## clean molybdenum (110) surface, reaction MoF6 → MoF4* + F* + F* at a full inhibitor layer of butanethiol (bound by BuSH → C4H9S* + ½ H2; 5.9 per nm²), 1.54 nm² cell, gas at 10 Pa
transition-state theory on rev-vdW-DF2//r2SCAN+rVV10 results
remark: not checked against measurements; each molecule is taken to wait as the bound ion; from a constrained structure, not a true saddle; the inhibitors move aside, over an unknown barrier; the top may be a constrained point on the way into the layer; with estimated vibrations
log10 of the backward rate constant (s⁻¹) at 400 °C: 0.8

## (101) surface of α-cristobalite SiO₂ at a coverage of 4.9 OCH₃ nm⁻², reaction MoOCl4 → MoOCl4* (with its Mo=O added across a bond of the surface's Si, which opens), 1.63 nm² cell, gas at 10 Pa
transition-state theory on optB88-vdW//r2SCAN+rVV10 results
remark: r2SCAN+rVV10 missed its lab check on sticking probabilities; the product can fall back, so it assumes a further step that takes 1 s; with estimated vibrations
log₁₀ of the net reaction rate per surface site (s⁻¹) at 150 °C, side reactions ignored: -27.9
log₁₀ of the net reaction rate per surface site (s⁻¹) at 250 °C, side reactions ignored: -23.1
log₁₀ of the net reaction rate per surface site (s⁻¹) at 350 °C, side reactions ignored: -21.4
log₁₀ of the net reaction rate per surface site (s⁻¹) at 450 °C, side reactions ignored: -20.5

## bare Ru(0001), bis(ethylcyclopentadienyl)ruthenium adsorbed on a full inhibitor layer of (dimethylamino)dimethyl(octyl)silane (bound by SiMe2(nOct)(NMe2) → SiC12H28N* + ½ H2; 1.9 per nm²), less one molecule per cell,, 1.57 nm² cell
r2SCAN+rVV10 results
remark: the reference layer relaxed to a lower form
minimum interatomic distance between C of the adsorbed molecule and Ru of the substrate surface: 2.59 Å
elevation of the precursor's Ru above the highest non-hydrogen atom of the undisturbed layer: -0.8 Å
q_Bader of the adsorbed molecule: -0.02 e

## amorphous HfO2 with 6.7 OH per nm², reaction O-H* + LaCp3 → O-La(C5H5)2* + CpH (LaCp3 = tris(cyclopentadienyl)lanthanum) at a full inhibitor layer of aniline (bound by aniline + OH* → C6H6N* + H2O; 4.2 per nm²), 1.19 nm² cell, gas at 10 Pa
transition-state theory on optB88-vdW//r2SCAN+rVV10 results
remark: not checked against measurements; a surface atom is drawn up, over an unknown barrier; an unconfirmed saddle; one patch of a glass that a learned potential made; with estimated vibrations
log k (base 10, k in s⁻¹) for the surface reaction from the adsorbed state at 250 °C: -12.1